Computed values

CsTa6Si6N15F (P-6) by r2SCAN => volume 12.9 Å³ per atom
LiMn2Si (F-43m) by r2SCAN => volume 12.7 Å³ per atom